Simulation summary

[r²SCAN+U] doubly ordered perovskite NaHoNiWO6: heat capacity per unit mass at constant volume and 298 K = 0.367 J/(g K)
[r²SCAN+rVV10] rhombohedral Mg3In2S6 [R3], at 600 kelvin: κph ∥ a = 1.9 W/mK, lattice contribution to the b-axis thermal conductivity = 1.9 W/mK, c-axis lattice thermal conductivity = 2.1 W/mK
[r²SCAN with spin–orbit coupling] Ru2ZrSi [Fm-3m], holes (remark: The undoped crystal's own electrons and holes change the coefficient by 10 μV/K or more up to 10¹⁹ per cm³ at 600 K and up to 10¹⁹ at 900 K, and the second set's often at heavier doping and lower temperature too. Those values hang on the gap, and on giving electrons and holes the same relaxation time. HSE06 gives these bands a gap of 0.89 eV): maximum PF/τ at room temperature = 4.5 ×10¹⁰ W/(m K² s), maximum PF/τ at 600 K = 14 ×10¹⁰ W/(m K² s), maximum PF/τ at 900 K = 35 ×10¹⁰ W/(m K² s)
[r²SCAN+U] Ca2Mo3O8 [P-1], at 600 K: median phonon mean free path for heat conduction = 16 nm, median group velocity of heat-carrying phonons = 3.1 km s⁻¹, median lifetime of heat-carrying phonons = 4.6 ps
[r²SCAN+U] CoNb2O6 [Pbcn] (remark: without LO-TO splitting): top zone-centre optical mode = 875 1/cm
[r²SCAN with spin–orbit coupling] monoclinic rhodium monosilicide (RhSi) [P21/c] (remark: The undoped crystal's own electrons and holes change the coefficient by 10 μV/K or more up to 10²⁰ per cm³ at 300 K, up to 10²¹ at 600 K and up to 10²¹ at 900 K, and the second set's often at heavier doping and lower temperature too. Those values, of which some even have their sign reversed, hang on the overlap, and on giving electrons and holes the same relaxation time. HSE06 gives these bands no gap): intrinsic conductivity normalised by the scattering time τ along the axis of highest σ at room temperature = 53 ×10¹⁸ per Ω m s, intrinsic conductivity normalised by the scattering time τ along the axis of highest σ at 600 K = 58 ×10¹⁸ per Ω m s, intrinsic conductivity normalised by the scattering time τ along the axis of highest σ at 900 K = 65 ×10¹⁸ per Ω m s, undoped conductivity-to-relaxation-time ratio in the second most conductive principal direction at room temperature = 35 ×10¹⁸ per Ω m s, undoped conductivity-to-relaxation-time ratio in the second most conductive principal direction at 600 K = 35 ×10¹⁸ per Ω m s, undoped conductivity-to-relaxation-time ratio in the second most conductive principal direction at 900 K = 41 ×10¹⁸ per Ω m s
[r²SCAN with spin–orbit coupling] Mg2NiH4 [C2/c], electrons: maximum PF/τ at room temperature = 12 ×10¹⁰ W/(m K² s), maximum PF/τ at 600 K = 33 ×10¹⁰ W/(m K² s), maximum PF/τ at 900 K = 61 ×10¹⁰ W/(m K² s)
[r2SCAN meta-GGA] orthorhombic Pd3Si [Pnma]: average on-site force constant of Pd = 135 N/m, average on-site force constant of Si = 171 N/m